tetragonal scheelite bismuth vanadate (I4₁/a); DFT-r2SCAN; a-axis lattice constant: 5.122 Å; cell parameter along the c axis: 11.62 Å; vs experimental value: a = 5.147, c = 11.722 Å (tetragonal scheelite type)
Fe₃Mn₃Ni (R3m), copper replacing iron (next to 6 Fe, 5 Mn and 3 Ni), substituted fraction x = 1/12; DFT-PBEsol (remark: doubtful); a-axis lattice constant: 3.961 Å; cell parameter along the c axis: 16.92 Å; average distance from the dopant site to its 14 nearest neighbors: 2.599 Å; per-atom volume change ΔV/V0: 0.440 %
NiRu₄Si₅ (C2/m); DFT-r2SCAN; a-axis lattice constant: 12.12 Å; lattice parameter b: 4.122 Å; cell parameter along the c axis: 5.042 Å; D_calc: 8.232 g/cm³; ⟨dNN⟩: 2.473 Å; conventional unit-cell parameter β: 105.0 degrees
Cl₃FK₂V (Immm), selenium replacing chlorine (next to 1 V), substituted fraction x = 1/15; DFT-HSE06 (remark: not the ground state); a-axis lattice constant: 4.124 Å; lattice parameter b: 5.009 Å; cell parameter along the c axis: 16.24 Å; average distance from the impurity site to its closest neighbour: 2.371 Å; per-atom volume change ΔV/V0: 0.177 %
Mg2SiO4 (Cmc21), Cd substituting for Si, 1 in 10; DFT-r2SCAN; a-axis lattice constant: 2.808 Å; lattice parameter b: 9.483 Å; cell parameter along the c axis: 9.388 Å; average distance from the dopant site to its 6 nearest neighbors: 2.136 Å; per-atom volume change ΔV/V0: 2.980 %
Ni₃TiZn₂ (P3̄m1), copper replacing zinc (site 1 of 3), substituted fraction x = 1/12; DFT-r2SCAN; a-axis lattice constant: 4.084 Å; cell parameter along the c axis: 9.979 Å; average distance from the dopant site to its 8 nearest neighbors: 2.522 Å; per-atom volume change ΔV/V0: -0.370 %
A15 PtTi₃, palladium replacing platinum, substituted fraction x = 1/8; DFT-r2SCAN; a-axis lattice constant: 5.025 Å; average distance from the dopant site to its 12 nearest neighbors: 2.823 Å; per-atom volume change ΔV/V0: 0.158 %
B₂InO₆Sr (R3̄), germanium replacing boron, substituted fraction x = 1/8; DFT-r2SCAN; a-axis lattice constant: 5.000 Å; cell parameter along the c axis: 17.29 Å; average distance from the dopant site to its 3 nearest neighbors: 1.781 Å; per-atom volume change ΔV/V0: -0.185 %
germanium nitride (I4₁/amd), gold replacing germanium (6-fold site), substituted fraction x = 1/12; DFT-r2SCAN; a-axis lattice constant: 5.867 Å; cell parameter along the c axis: 8.278 Å; average distance from the dopant site to its 6 nearest neighbors: 2.112 Å; per-atom volume change ΔV/V0: 2.462 %
UAs2 (Pnma); DFT-PBEsol; a-axis lattice constant: 7.011 Å; lattice parameter b: 3.821 Å; cell parameter along the c axis: 9.248 Å; D_calc: 10.40 g/cm³; ⟨dNN⟩: 2.764 Å; shortest interatomic distance: 2.580 Å
vanadium dioxide(R); DFT-r2SCAN; a-axis lattice constant: 4.545 Å; cell parameter along the c axis: 2.836 Å; vs experimental value: a = 4.555, c = 2.851 Å (rutile, metallic phase, above 340 K)
Rh₃Ta (P6₃/mmc); DFT-r2SCAN; a-axis lattice constant: 5.498 Å; cell parameter along the c axis: 4.407 Å; D_calc: 14.09 g/cm³; ⟨dNN⟩: 2.709 Å; mean bond length at the Rh site for 12-fold coordination: 2.730 Å